Simulation summary

We ran r2SCAN+rVV10 on the reaction Cl* + H* → HCl(g) (recombinative desorption) at two neighbouring top atoms (Ge-Cl and Ge-H) on Si(111) with H termination away from the reaction site (surface supercell of 1.15 nm²) (remark: the saddle may be that of another motion) and found that its zero-point correction to the activation barrier is -0.04 eV.

When the removal of one surface atom as PtCl2(g) on Cl-covered Pt(111) at a coverage of 15.0 Cl atoms/nm², starting from the clean surface (cell area 0.80 nm²) is calculated with rev-vdW-DF2//r2SCAN+rVV10 (remark: not checked against measurements; a rebuilt layer, which a real surface needn't reach; an upper bound), the removal energy (at the easiest site found, with any ligands taken from the surface) is 2.46 eV.

We ran r2SCAN+rVV10 on the reaction NH2(surface) + HBr(g) → Br(surface) + NH3(g) on β-Si3N4(0001) with 6.0 NH2 and 6.0 NH per nm², in which Br has replaced 0.7 NH2 per nm² (cell area 1.50 nm²) (remark: not checked against measurements) and found that its mean reaction energy (from zero up to this coverage) is -0.42 eV.

When the entrance-channel complex of the protolysis TaCl5(g) + (CH3)2NNH2(g) → Ta(CH3N(CH3)NH)Cl4(g) + HCl(g) (spin multiplicity 1) is calculated with PW6B95-D3(BJ)//ωB97X-D3(BJ) (remark: not checked against measurements), the enthalpy at 298 K relative to the separated reactants is -110.6 kJ/mol.

We ran PBE0-D3(BJ)//ωB97X-D3(BJ) on the gas-phase ligand exchange Sn(N(CH3)2)4 + AlH3 → SnH(N(CH3)2)3 + AlH2(N(CH3)2) (remark: not checked against measurements) and found that its reaction enthalpy at 298 K is -97.9 kJ/mol.

When gaseous GeCl3(OPh) (name: trichloro(phenoxy)germane) is calculated with ωB97M-V without VV10//ωB97X-D3(BJ) (remark: not checked against measurements), the mean static electronic polarizability is 21.0 Å³.

We ran LAK + Boltzmann transport with a constant mean free path on Hf2CoP (space group P21/m, monoclinic) (DFT-r2SCAN optimised structure, b0 < a0 < c0) (remark: not checked against measurements) and found that its transverse orbital magnetoresistance Δρ/ρ (averaged over three axes, with field times mean free path at 100 T nm) is 0.79 %, its transverse orbital magnetoresistance Δρ/ρ (averaged over three axes, with field times mean free path at 1000 T nm) is 20 %, its longitudinal orbital magnetoresistance Δρ/ρ (averaged over three axes, with field times mean free path at 100 T nm) is 0.39 % and its longitudinal orbital magnetoresistance Δρ/ρ (averaged over three axes, with field times mean free path at 1000 T nm) is 8.8 %.

When isopropoxodimethylaluminium adsorbed on a full inhibitor layer of acetic acid (bound by AcOH + OH* → C2H3O2* + H2O; 3.4 per nm²) on a-SiO2 slab with 4.1 surface OH per nm² (supercell area of 1.45 nm²) is calculated with transition-state theory on ωB97M-V//r2SCAN+rVV10 (remark: not checked against measurements; one patch of a glass that a learned potential made; the slab has a lower form; with estimated vibrations), the Arrhenius activation energy of molecular desorption (250 °C) is 1.38 eV, the log10 of the rate constant of molecular desorption in s⁻¹ (150 °C) is 4.2, the log10 of the rate constant of molecular desorption in s⁻¹ (250 °C) is 7.3 and the log10 of the rate constant of molecular desorption in s⁻¹ (350 °C) is 9.5.

We ran optB88-vdW//r2SCAN+rVV10 on the reaction Hf(OtBu)4 → Hf(OtBu)3* + OtBu* (Hf(OtBu)4 = tetrakis(tert-butoxo)hafnium) at a full inhibitor layer of butanethiol (bound by BuSH → C4H9S* + ½ H2; 5.7 per nm²) on clean ruthenium (0001) surface (supercell area of 1.57 nm²) (remark: not checked against measurements; a surface atom is drawn up, over an unknown barrier; from a constrained structure, not a true saddle) and found that its transition-state energy (relative to the separated reactants) is 8.36 eV, its activation barrier (from the adsorbed state) is 9.44 eV and its shift of the transition-state energy by the inhibitor (inhibited less uninhibited surface, each at its best site) is 10.29 eV.

When the gas-phase dissociation HfCl(OEt)⁻ → Hf(OEt) + Cl⁻ is calculated with ωB97M-V//ωB97X-D3(BJ) (remark: not checked against measurements), the dissociation energy at 0 K is 2.33 eV.

When Si–O bond scission in Si(CH3)(OH)2-OSiH3, a molecular model of low-k organosilicate glass, via acidic hydrolysis with H3O⁺ in water (associative pathway, 3 additional explicit waters, etchant concentration 1 mol/L) is calculated with ωB97M-V/SMD//B3LYP-D4 (remark: this method missed its lab check; probably too high, as the hydronium must stay beside the bond), the Gibbs energy barrier at 25 °C (largest rise from the reactants or any minimum reached first) is 87.7 kJ/mol, the log10 of the Eyring rate per bond in s⁻¹ (25 °C, 1 mol/L of etchant) is -2.6 and the log10 of the second-order Eyring rate constant per bond in L mol⁻¹ s⁻¹ (25 °C, dilute limit) is -2.6.

When interstitial Ta in monoclinic As2Se3 (space group P21/c) (in the growth that favours it most, with chemical potentials relative to the elements of -2.36 eV for Ta) is calculated with r2SCAN+rVV10 with HSE06 band edges (remark: a lower state may be missing; the defect may not keep this charge in a larger cell; not checked against measurements), the formation energy with Fermi level at valence band top (charge -3) is 8.03 eV.

When an O atom (bonded to 2 Si at 1.77 to 1.79 Å and 1 Al at 1.91 Å; 4.6 Å from the defect's centre; 0.4 Å into the amorphous Al2O3 from the interface) at an O vacancy (charge +2; 0.6 Å into the amorphous Al2O3 from the interface) in a stack of amorphous SiO2 capped with amorphous Al2O3 is calculated with HSE06 ΔSCF (remark: atoms' shifts narrowly missed their lab check; one small model of the interface), the core-level O 1s binding-energy shift (relative to the mean line inside the amorphous Al2O3 without the defect) is 3.04 eV.

When the gas-phase reaction Ba(NEtMe)2 → Ba(NHMe)(NEtMe) + C2H4 is calculated with PBE0-D3(BJ) (remark: not checked against measurements), the reaction enthalpy at 298 K is 97.7 kJ/mol and the reaction entropy at 298 K and 1 bar is 170 J/(mol K).

We ran r2SCAN ΔSCF on r2SCAN+rVV10 geometries on a C atom (bonded to 3 H and N; C-N 1.49 Å) of intact adsorbed SiMe3(NMe2) on bare monoclinic HfO2(-111) (coverage 0.76 per nm²) (remark: not checked against measurements) and found that its core-level C 1s binding-energy shift (relative to C bonded to 3 H and N in gaseous SiMe3(NMe2)) is -0.40 eV, its initial-state part of the C 1s shift (relative to C bonded to 3 H and N in gaseous SiMe3(NMe2)) is 0.81 eV and its final-state (screening) part of the C 1s shift (relative to C bonded to 3 H and N in gaseous SiMe3(NMe2)) is -1.21 eV.

When the reaction Si-CH3 + HCl → Si-Cl + CH4 of one molecule with one Si-CH3 bond in hydrogenated amorphous silicon carbide (SiC:H) with 42% H (modelled as Si40C44H60) (at one 1.89 Å bond picked as typical, with the attacked Si bonded to 4 C, and the leaving C to 3 H and 1 Si at angles of 111°, 111° and 112° to the bond, with the molecule beside it, before it reacts) is calculated with r2SCAN+rVV10 (remark: the glass is a bond-switching model), the distance from the attacked Si to the leaving C is 1.88 Å, the distance from the attacked Si to the molecule's Cl is 3.90 Å, the distance from the molecule's Cl to the transferred H is 1.28 Å and the distance from the leaving C to the transferred H is 2.51 Å.